With r2SCAN, we obtain for the (010) surface of Cs2PdS2 (Immm) (11.0 Å film) an EA of 3.16 eV.
Calculations on the NaCl-type RaO (110) surface (16.0 Å film) with PBEsol yield a calculated band gap of 1.28 eV.
With PET-MAD-S 1.6 (machine-learned potential), we obtain for the point defect Zn_{Si} (6-fold site) in Nb10Si7 (P-31m) (1 in 14) a ΔE_sub of 1.16 eV.
Calculations on a neutral Al vacancy (site 2 of 2) in RuPt2CuAl2 (P-4m2) (24-atom cell) with r2SCAN yield a DOS within ~0.4 eV of E_F of 0.786 states/eV per atom.
Calculations on Sn substituting for Ga (site 2 of 3) in Ag3Ga2AlSe6 (I-4) (1 in 4) with r2SCAN+D3(BJ) (remark: doubtful: the moment doesn't fit the electron count, so bands are partly filled on this k-mesh) yield a M_tot per cell of 0.750 Bohr magnetons and a largest on-site spin moment of 0.116 Bohr magnetons.
With optB88-vdW, we obtain for the neutral point defect Rh_{V} (site 2 of 4) in V15Rh (Pm-3m) (32-atom cell, Rh-rich) (remark: doubtful: it includes the strain energy of another functional's geometry) a defect formation energy of -1.64 eV.
With HSE06, we obtain for the (101) surface of RuNi8 (I4/mmm) (12.7 Å film) (remark: doubtful: it includes the strain energy of another functional's geometry) a surface energy of 1.90 J m⁻².
Calculations on the point defect Zn_{As} (site 1 of 4) in anorpiment (As2S3) (P-1) (1 in 16) with r2SCAN+D3(BJ) yield a lattice parameter a of 5.885 Å, a unit-cell parameter b of 8.637 Å, a c-axis lattice parameter of 10.18 Å, an average nearest-neighbor distance at the 3-coordinate dopant site of 2.240 Å and a per-atom volume change ΔV/V_0 of -0.740 %.
Calculations on Hf2NbGe2 (P4/mbm) with PBEsol yield a DOS within ~0.4 eV of E_F of 0.485 states/eV per atom.
Calculations on the PdZrAs2 (100) surface (P4/nmm) (9.7 Å film) with optB88-vdW yield a DOS within ~0.2 eV of E_F of 0.597 states/eV per atom.
Calculations on the neutral point defect Bi_{i} in ZnBi2O6 (P-31m) (27-atom cell, from the pure elements) with HSE06 (remark: doubtful: it includes the strain energy of another functional's geometry) yield a defect formation energy of -2.57 eV.
Calculations on YCd2BiO6 (R3) with vdW-DF2 yield a calculated largest eigenvalue gap in the neighborhood of the Fermi level of 1.561 eV and a calculated energy separation between the highest filled and lowest empty states of 1.168 eV.
With r2SCAN, we obtain for the neutral point defect Sc_{Al} in Sc9HfAl2 (P4/mmm) (24-atom cell, from the pure elements) a defect formation energy of 1.65 eV.
With MACE-MPA-0 (machine-learned potential), we obtain for KRbSnI6 (Pc) an incompressibility of 8 GPa.
Calculations on the point defect Lu_{Ca} in CaWO4 (C2/c) (1 in 4) with PBEsol+SOC (remark: doubtful: differences from other cells or methods may come from unequal k-meshes, smearings or other settings) yield a largest on-site spin moment of 0.483 Bohr magnetons.
With PBEsol, we obtain for the point defect Li_{Hg} (next to 4 S) in Cd3Hg3S5Te (Cm) (1 in 9) a calculated largest eigenvalue gap in the neighborhood of the Fermi level of 0.377 eV and a calculated energy separation between the highest filled and lowest empty states of 0.000 eV.
Calculations on Cu2CoSiO5 (C2/m) with optB88-vdW yield a DOS within ~0.4 eV of E_F of 0.588 states/eV per atom, a spin polarisation in the vicinity of the Fermi level of -35.22 % and a largest on-site spin moment of 2.555 Bohr magnetons.
Calculations on Cd substituting for Pb (6-fold site) in Pb3O4 (P42/mbc) (1 in 12) with r2SCAN+rVV10 (remark: doubtful: the moment doesn't fit the electron count, so bands are partly filled on this k-mesh) yield a M_tot per cell of 1.664 Bohr magnetons and a largest on-site spin moment of 0.140 Bohr magnetons.
Calculations on the neutral point defect Vac_{O} in Zr4CO (Pnc2) (24-atom cell) with r2SCAN+D3(BJ) yield a DOS within ~0.4 eV of E_F of 0.722 states/eV per atom.
Calculations on the neutral point defect Vac_{Cl} (2-fold site) in OsCl4 (Cmmm) (30-atom cell) with r2SCAN+D3(BJ) yield a mean radial displacement of the defect's first coordination shell (positive outward) of 0.011 Å and a maximum change in position of a host atom of 0.181 Å.
Calculations on the CoSn4 (100) surface (P4/nbm) (9.3 Å film) with HSE06 yield a calculated band gap of 0.00 eV.
Calculations on HfZrNi3 (Cmc21) with r2SCAN yield a V/N of 15.0 A^3/atom.
Calculations on the neutral point defect Cu_{i} in Mg2Pb2S3Se (Pm) (32-atom cell) with PBEsol+D3(BJ)+U yield a calculated largest eigenvalue gap in the neighborhood of the Fermi level of 0.664 eV and a calculated energy separation between the highest filled and lowest empty states of 0.000 eV.
With PBEsol, we obtain for the Pt4Pd3 (100) surface (Immm) (6.9 Å film) a work function of 4.98 eV.